| compound | space group | functional | remark | result |
|---|---|---|---|---|
| L10 NiZn | #123 | PBE | - | electronic density of states near the Fermi level (within about 0.2 eV) 0.313 states/eV per atom; mean magnitude of the group velocity on the Fermi surface 7.029 10⁵ m/s; energy relative to the CsCl-type phase -15.86 meV atom⁻¹ |
| tetragonal La₂NiInSb₄ | #115 | PET-OMat-S (machine-learned potential) | without LO-TO splitting | highest Γ-point phonon frequency 160 cm⁻¹ |
| rhombohedral ordered SnS₀.₄Se₀.₆ | #166 | PBE | - | enthalpy of formation -0.42 eV/atom |
| TiNbGe2Si2 | C2 | r2SCAN | - | electronic density of states near the Fermi level (within about 0.2 eV) 0.261 states/eV per atom |